Calculated properties

Compound & Space group & System & Theory & Result \\
\hline
Bi$_5$Al$_3$Br$_{12}$ (bismuth aluminum bromide) & R$\bar{3}$c & - & r2SCAN+rVV10 & magnetic moment 0.00 μ_B/atom \\
Sr$_8$Hg$_7$BeS$_{16}$ (strontium mercury beryllium sulfide) & P$\bar{1}$ & - & r2SCAN & incompressibility 20 GPa \\
Li$_2$Zn$_2$W$_2$O$_9$ (lithium zinc tungsten oxide) & P$\bar{3}$c1 & - & HSE06 & calculated minimum direct band gap 4.30 eV \\
Ag$_2$CdSnSe$_2$S$_2$ & C2 & Cu$_{i}$ defect & the study of a defect (r2SCAN+rVV10, against HSE06's band edges) & E$_f$(defect) at E$_F$ = (E$_V$ + E$_C$)/2 for the most favorable chemical potentials 0.94 eV; energy to form the interstitial from its elemental reservoir at a mid-gap Fermi level 0.52 eV \\